When RuNa₂Br₆ in R3̄, No. 148 is calculated with HSE06 (remark: doubtful), the theoretical band gap is 1.50 eV.
We ran PBEsol on PtTiBa₂O₆ in Fm3̄m, No. 225 (remark: doubtful) and found that its static dielectric constant is 36.9.
When KHBrI in Pm, No. 6 is calculated with PBEsol+D3(BJ) (remark: doubtful), the hole mass (harmonic mean over directions) is 0.813 m_e.
When Na₂Cs₄AsP in P6̄m2, No. 187 is calculated with PBEsol, the lowest optical phonon at the zone centre (negative if imaginary) is 30.15 cm⁻¹.
When Zn₂Mg₃O₅ in C2/m, No. 12 (under biaxial strain of +1.5% in the (010) plane) is calculated with MACE-MPA-0 (machine-learned potential) (remark: without LO-TO splitting), the highest zone-center phonon is 511 cm-1.
When AlNi₄Ru₂Ge₅ in I4/mmm, No. 139 is calculated with SevenNet-0 (machine-learned potential), the highest zone-centre vibration of the computed cell is 333.8 cm⁻¹.
When CdAgCsSe₂ in Cmme, No. 67 is calculated with SevenNet-0 (machine-learned potential), the volume is 33.4 Å³/atom.
We ran LDA on In₂MgSr in Fm3̄m, No. 225 and found that its formation energy is -0.36 eV/atom.
When PtCaP in I4₁md, No. 109 is calculated with PBEsol, the density of states within about 0.2 eV of the Fermi level is 0.332 states/eV per atom, the shear modulus (Hill average) is 43.36 GPa, the Young's modulus (Hill average) is 114.9 GPa, the elastic constant C11 is 151.6 GPa, the elastic constant C12 is 60.75 GPa and the elastic constant C13 is 94.70 GPa.
We ran r2SCAN on LiCaCoH6 in F-43m (+2% biaxial strain in the (110) plane) (remark: without LO-TO splitting) and found that its highest zone-center phonon is 1896 cm-1.
We ran r2SCAN+D3(BJ) on MoTiS₄ in R3m, No. 160 (lattice fixed to that of ZrMoS₄) and found that its lowest optical phonon at the zone centre (negative if imaginary) is 28.17 cm⁻¹.
We ran r2SCAN on Al₃RuMo₂ in P6₃/mmc, No. 194 and found that its formation energy is -0.35 eV/atom.